DFT results

## Nb4Mo3Ru (Pmmm), (112) facet
r2SCAN results
E_surf: 2.77 J/m2

## CuZn3Ni36O40 (P-1)
r²SCANh results
remark: the magnetic order is undecided
maximum on-site magnetic moment: 1.66 μB
μ_0M_s: 0.11 T

## Y5Ni2 (C2/c)
r2SCAN results
cell volume per atom: 25.7 A^3/atom

## A15 V3As
PBEsol results
bulk elastic modulus: 213 GPa

## TiIn (P4/mmm)
r²SCAN+rVV10 results
G-modulus: 62 GPa
Young's modulus: 153 GPa

## CuGe2P3 (Cc), (010) facet
the study of adsorption in HSE06 (starting from r²SCAN's structures) results
O adsorption energy (HSE06): 0.67 eV
S adsorption energy (HSE06): 0.10 eV
E_ads(O) − E_ads(S) (HSE06): 0.58 eV

## HfTeSe4 (P2/m)
optB86b-vdW results
calculated energy gap of a single layer in vacuum: 1.09 eV

## Ba8In8O19 (Cm)
HSE06 results
calculated band gap in the presence of spin-orbit coupling: 2.54 eV
density: 6.36 g/cc
energy above the lowest-energy combination of other phases: 17 meV per atom

## TlBi3O4Cl2 (P4/mmm)
r²SCAN+rVV10 results
weighted surface energy of the Wulff shape: 0.51 J/m2
percentage area of the main crystallographic form in the equilibrium habit: 34 %
flatness of the crystal's equilibrium form: 1.524
degree of elongation of the equilibrium particle shape: 1
equilibrium crystal shape (ECS) sphericity Ψ: 0.92
formation energy of a 5 nm nanoparticle: -1.299 eV/atom

## Y2SbS (Pnma)
r2SCAN results
formation energy: -1.82 eV/atom

## rock-salt magnesium monosulfide
PBEsol results
shallow-donor binding energy in the hydrogenic effective-mass approximation: 26.2 meV
orbit radius of a donor electron in the hydrogenic model: 18.3 Å
static permittivity ε_s in the screened Coulomb potential of a point charge: 14.8

## CuPtTe4 (P2/m)
r²SCAN+rVV10 results
bulk elastic modulus: 52 GPa

## scheelite-type NaTcO4 (I41/a)
DD-r²SCANH with spin-orbit coupling results
calculated electronic band gap: 5.62 eV

## CdGaSbS (Pca2_1), (010) facet, against: water
HSE06, as a correction to r²SCAN+rVV10 results
HSE06-calculated ionization energy (IE): 5.19 eV
electron affinity (EA) from the HSE06 hybrid functional: 3.79 eV

## Zr2Co3Ga (P63/mmc)
r2SCAN results
cell volume per atom: 14.7 A^3/atom

## TiNb2C2 (C2/c)
r²SCAN+rVV10 results
G-modulus: 100 GPa
Young's modulus: 260 GPa

## Y3BiCu4W8O32 (C2)
HSE06 results
net spin moment: 0.00 μB per atom

## TiTaAl6 (P4/mmm)
r2SCAN results
formation energy: -0.40 eV/atom

## SnO(SO4) (C2/c)
r2SCAN results
G-modulus: 32 GPa
Young's modulus: 83 GPa

## BiGa15N16 (Im-3m)
r²SCANh results
density: 7.83 g/cc
energy above the lowest-energy combination of other phases: 588 meV per atom

## Sn3GeO8 (Immm), gallium interstitial defect (Ga_i)
a hydrogen-like model (on r²SCAN's band mass) results
remark: a hydrogen-like estimate
E_C − E_D: 0.02 eV

## pyrite-type zinc diselenide (Pa-3)
r2SCAN results
G-modulus: 30 GPa
Young's modulus: 79 GPa

## Zr9O2N4 (P-3c1), (11-22) facet
r2SCAN results
E_surf: 2.06 J/m2

## PrCd2Sb (P4/mmm)
r²SCAN+rVV10 results
remark: 4f levels left out
calculated electronic band gap: 0.00 eV

## Cu16Hg7RuSi8Te24S8 (Cm), (110) facet
r²SCAN+rVV10 results
E_surf: 0.47 J/m2

## ZrP2O7 (Pnnm)
HSE06 results
calculated minimum direct band gap: 6.11 eV
calculated band gap in the presence of spin-orbit coupling: 6.11 eV

## Sr4SiAs4 (P-43n)
r²SCAN+rVV10 results
formation energy: -1.24 eV/atom

## σ-nickel diphosphate
r²SCAN+U results
G-modulus: 73 GPa
Young's modulus: 186 GPa

## SrGa2Te2Se2 (Fddd)
HSE06 results
net spin moment: 0.00 μB per atom

## Cs2MgF4 (I4/mmm)
HSE06 results
calculated minimum direct band gap: 8.60 eV

## Zn2SiS4 (I-4)
r2SCAN results
net spin moment: 0.00 μB per atom

## BiGaO3 (R3m)
HSE06 results
calculated minimum direct band gap: 4.58 eV
calculated band gap in the presence of spin-orbit coupling: 4.00 eV